First-principles data

Task: estimate the r2SCAN result for MgCdSe2 (R3m) (+1% biaxial strain parallel to (10-10), zero out-of-plane strain) (remark: without LO-TO splitting).
Answer: highest-frequency Γ mode without LO–TO splitting 272 cm^-1

Q: What does LDA give for BaAlSiH (P3m1) (-0.5% biaxial strain in the (0001) plane)?
A: The hole eff. mass (directional harmonic avg.) is 0.548 m_e, the strain energy is 0.477 meV atom⁻¹ and the average in-plane stress (tensile positive) is -0.785 GPa.

Task: estimate the WC result for AuCu3-type YSn3 (Pm-3m).
Answer: lowest ω_opt(Γ) (< 0 if imaginary) 72.98 cm^-1

Task: estimate the PBEsol result for Ti2CSi (R-3m).
Answer: DOS near EF (about ±0.2 eV) 0.461 states/eV per atom and average vF 4.097 10⁵ m/s

Q: What does PBEsol give for GaAlAsSb (P3m1) (+2% biaxial strain parallel to (0001), zero out-of-plane strain)?
A: The lowest ω_opt(Γ) (< 0 if imaginary) is 49.44 cm^-1.

Task: estimate the PBE+D3(BJ) result for HgZn2Sn (F-43m) (at 2 gigapascals) (remark: doubtful).
Answer: DOS near EF (about ±0.2 eV) 0.365 states/eV per atom

Task: estimate the PBE result for RuWO5 (I4mm) (at 1.5 gigapascals).
Answer: volume 17.1 Å³ per atom

Q: What does PBE+D3(BJ) give for cubic perovskite LaAlO3 (biaxial ε∥ = +4.5%, (111) plane)?
A: The electron effective mass is 0.61 m_e.

Q: What does PBE give for CrMoC2 (R-3m) (biaxial ε∥ = +2%, (0001) plane)?
A: The a is 3.093 angstrom, the c is 14.21 angstrom, the theoretical density is 7.275 g cm⁻³, the mean nearest-neighbour distance is 2.124 angstrom, the shortest Mo–X distance (X in the first shell) is 2.182 angstrom and the longest Mo bond length in the first coordination shell is 2.182 angstrom.

Task: estimate the MACE-MPA-0 (machine-learned potential) result for LaY2ScO6 (R3) (-2% axial strain in the [11-20] direction).
Answer: volume 14.5 Å³ per atom

Q: What does PBE give for Co2GeSi (Pmn21)?
A: The theoretical density is 7.310 g cm⁻³, the mean nearest-neighbour distance is 2.312 angstrom, the a is 2.999 angstrom, the b lattice parameter is 5.462 angstrom, the c is 6.063 angstrom and the average distance from the Co site to its 10 nearest neighbors is 2.548 angstrom.

Q: What does PBEsol give for Pb3Ti2SnO9 (Pm) (remark: doubtful)?
A: The electron effective mass is 2.86 m_e.